{"formula": "α-quartz SiO2", "sg": "P3221", "case": "pair made of the Na interstitial and Ge at the Si position (Na_i–Ge_Si), charge 0, spin 1/2, about C1 symmetry, nucleus: Na with 6 O at 2.19 to 2.41 Å, part of the defect, 2.76 Å from the atom with the most spin", "xc": "HSE06 hybrid DFT", "remark": "this charge is never the stable one; the isotropic part lacks core polarization", "principal ²³Na hyperfine value (smallest in size) [MHz]": 1.41, "principal ²³Na hyperfine value (middle in size) [MHz]": 1.56, "principal ²³Na hyperfine value (largest in size) [MHz]": 2.76}